Simulation summary

Crystal, Symmetry, Case, Method, Remark, Result
Au4HfMn, C2/m, -, HISS, -, magnetization M 0.78 μB per atom
PdTi2Zn, I4/mmm, -, HSE, -, density of states within about 0.2 eV of the Fermi energy 0.876 states/eV per atom; Fermi velocity averaged over the Fermi surface 4.627 10⁵ m/s
A15 Mo3Sn, Pm-3n, -, r²SCAN, -, formation energy from the elements 0.05 eV/atom
CGaSc2Zr, P4/mmm, on the lattice of Sc2TiGaC, DFT-LDA, -, density of states within about 0.2 eV of the Fermi energy 0.388 states/eV per atom
Ba6CoNi2Ge3, Cm, -, BEEF-vdW, -, density of states within about 0.4 eV of the Fermi energy 0.906 states/eV per atom; spin polarization near EF -14.52 %
Br2CaI2K2, Cm, -, r²SCAN, -, density ρ 3.338 g cm⁻³; mean nearest-neighbour (NN) spacing 3.100 Å; lattice constant a 14.56 Å; unit-cell parameter b 4.468 Å; c 9.349 Å; angle between the a and c axes of the conventional cell 119.6 °
Ta2CAs, R3m, -, PET-MAD-S 1.6 (machine-learned potential), -, C44 144.7 GPa; Poisson's ratio (Hill) 0.257; longitudinal sound speed in the polycrystalline material 5.092 km/s; vt (polycrystal) 2.910 km/s; Debye characteristic temperature from elastic data 398.1 K
LaNi4Si, Cmmm, -, LAK, -, density of states within about 0.2 eV of the Fermi energy 0.585 states/eV per atom
I2Se2Sn3, C2/m, -, HSE, -, calculated electronic band gap 0.88 eV
AlInTe3, P21/m, +3.6% shear strain between [010] and [001], r2SCAN+D3(BJ), -, lowest zone-centre optic mode frequency (negative when imaginary) 20.24 1/cm
Hf6N2O, P-31m, at 5 GPa, HISS, -, density of states within about 0.2 eV of the Fermi energy 0.480 states/eV per atom
Al7MgY2, P-4m2, -, PET-OMat-S (machine-learned potential), -, incompressibility 63 GPa
H4La4S2SeTe, C2/m, +1.6% biaxial strain in the (001) plane, PET-MAD-S 1.6 (machine-learned potential), -, volume 20.3 Å³ per atom
CdZrF6, Fm-3m, -, r²SCAN, -, ε∞ (isotropic average) 2.035; polarization-averaged long-wavelength refractive index 1.427; birefringence (ne − no) 0.000
KMgSb, P4/nmm, -, GGA-PBEsol, -, incompressibility 24 GPa
ordered In0.2Al0.8P0.2As0.8, R3m, +3% biaxial strain in the (0001) plane, PET-OMat-S+D3(BJ) (machine-learned potential), -, "isotropic average of the lattice thermal conductivity tensor at 300 K 18.58 W/(m K); κL (⊥ c, 300 K) 23.84 W/(m K); mean phonon thermal conductivity κph at 300 K, excluding phonon-isotope scattering 18.59 W/(m K)"
ordered Mg0.25Cd0.75S0.75Se0.25, Pm, -, GGA-PBEsol, doubtful, ε∞ (isotropic average) 5.882; polarization-averaged long-wavelength refractive index 2.425
B2MgS4, I4/m, -, GGA-PBEsol, -, incompressibility 40 GPa
GaSiTi6, Pm-3, -, HISS, -, calculated electronic band gap 0.00 eV
BaMgSe4Zr, P4/nbm, +0.8% biaxial strain in the (001) plane, GGA-PBEsol, -, elastic strain energy 0.642 meV atom⁻¹; average in-plane stress (σxx + σyy)/2 (tensile > 0) 0.409 GPa
Ge3C, P-4m2, -, optPBE-vdW, -, formation energy from the elements 0.52 eV/atom
ordered Si0.5Sn0.5, P-6m2, at 1 GPa, HSE, -, calculated min. direct gap 0.728 eV
SrAg2GeS4, I222, -, r²SCAN, -, vt (polycrystal) 1.990 km/s; Debye characteristic temperature from elastic data 234.9 K
AgIn3Sb2Te2, P-4m2, +3% biaxial strain in the (001) plane, r²SCAN, -, elastic strain energy 8.992 meV atom⁻¹; average in-plane stress (σxx + σyy)/2 (tensile > 0) 1.327 GPa